{"compound": "Pd3AgCu2Sn2", "space_group": "Pm", "method": "revPBE+SOC", "DOS within ~0.4 eV of E_F [states/eV per atom]": 0.391}
{"compound": "TiMoS2Se2", "space_group": "P3m1", "system": "neutral selenium-on-sulfur antisite defect (Se(S)) (next to 3 Mo), periodic cell with 24 atoms", "method": "rVV10", "DOS within ~0.4 eV of E_F [states/eV per atom]": 0.303}
{"compound": "Si4GeC", "space_group": "Pm", "method": "MS2", "DOS within ~0.4 eV of E_F [states/eV per atom]": 0.201}
{"compound": "Pt5SSe5Te4", "space_group": "Cm", "system": "Sb substituting for Pt (next to 2 Se and 4 Te), 20% Sb", "method": "PBE+D3(BJ)", "DOS within ~0.4 eV of E_F [states/eV per atom]": 0.349}